{"compound": "NiVTe5", "space_group": "#63", "method": "r²SCAN+rVV10", "partial DOS of Ni 3d states at EF per eV and Ni atom": 0.19, "partial DOS of V 3d states at EF per eV and V atom": 0.65, "partial DOS of Te 5s states at EF per eV and Te atom": 0.011, "partial DOS of Te 5p states at EF per eV and Te atom": 0.26}
{"compound": "Sr7Ca5", "space_group": "#65", "method": "r2SCAN meta-GGA", "ρλ product along the least favorable axis [×10⁻¹⁶ Ω m²]": 82.5}
{"compound": "Ag9GaAl2", "space_group": "#123", "method": "r2SCAN meta-GGA", "imaginary part of the interband dielectric function at 3 eV": 5.1, "imaginary part of the interband dielectric function at 5 eV": 4.1}
{"compound": "Sr2Au6SnSi", "space_group": "#59", "method": "r2SCAN meta-GGA", "D(EF) with spin-orbit interaction [per eV per atom]": 0.35}
{"compound": "LaMn2Al2C", "space_group": "#123", "method": "r2SCAN meta-GGA", "imaginary part of the interband dielectric function at 0.5 eV": 66, "imaginary part of the interband dielectric function at 0.75 eV": 29, "imaginary part of the interband dielectric function at 1 eV": 32, "imaginary part of the interband dielectric function at 1.25 eV": 26, "imaginary part of the interband dielectric function at 1.5 eV": 25, "imaginary part of the interband dielectric function at 2 eV": 17}
{"compound": "AgAuZn", "space_group": "#8", "method": "r2SCAN meta-GGA", "imaginary part of the interband dielectric function at 0.5 eV": 80, "imaginary part of the interband dielectric function at 0.75 eV": 29, "imaginary part of the interband dielectric function at 1 eV": 14, "imaginary part of the interband dielectric function at 1.25 eV": 7.8, "imaginary part of the interband dielectric function at 1.5 eV": 5.3, "imaginary part of the interband dielectric function at 2 eV": 4.9}
{"compound": "Na3Mn4F12", "space_group": "#204", "method": "r²SCAN+U", "Mn NQCC (absolute value) [MHz]": 9.75, "highest NQR transition frequency for Mn [MHz]": 2.92, "EFG Vzz (F) [×10²¹ V/m²]": 7.88, "EFG asymmetry parameter η at the F site": 0.19}
{"compound": "RbLi4Cu3F12", "space_group": "Im-3", "method": "r2SCAN meta-GGA", "partial DOS of Cu 3d states at EF per eV and Cu atom": 2.32, "partial DOS of F 2p states at EF per eV and F atom": 0.66}
{"compound": "W(PO4)2", "space_group": "#164", "method": "r²SCAN+rVV10", "Pugh's ductility index (B/G)": 1.33, "longitudinal sound velocity [km/s]": 6.11, "speed of sound (transverse waves) [km/s]": 3.74, "Debye-averaged speed of sound [km/s]": 4.13, "Debye temperature [K]": 541, "minimum lattice contribution to the thermal conductivity [W m⁻¹ K⁻¹]": 1.5}
{"compound": "SrMg2Bi2", "space_group": "#139", "method": "r²SCAN+rVV10 shifted to the HSE06 gap", "n(0)": 3.79, "ion-clamped dielectric constant": 14.4, "589 nm refractive index": 4.62, "long-wavelength Δn": 0.750, "birefringence Δn at 589 nm": 0.633, "direct optical absorption onset E_onset at 1 μm⁻¹ [eV]": 0.84}
{"compound": "Rh2SiSb", "space_group": "#11", "method": "r2SCAN meta-GGA", "L*": 77, "a*": -1, "CIELAB b* (+ yellow, − blue)": 2, "C*": 2}
{"compound": "RhIrCuSn", "space_group": "#216", "method": "r2SCAN meta-GGA", "dNN(Ir–Cu) [Å]": 2.67, "dNN(Rh–Cu) [Å]": 2.67, "dNN(Rh–Sn) [Å]": 2.67}